formula; symmetry; case; theory; result
ScAuAl; P-62c; under biaxial strain of +0.8% in the (10-10) plane; PET-OMat-S (machine-learned potential); V/N 18.9 A^3/atom
HfFe3PtNi; Pmm2; under 2.5 GPa pressure; GAM; theoretical E_gap 0.00 eV